Computed values

We ran r2SCAN meta-GGA on LaLiGe [P63mc] and found that its V/N is 23.6 Å³/atom. We ran GGA-PBEsol on cubic PbSr3Se4 [Pm-3m, cubic] and found that its V/N is 29.5 Å³/atom.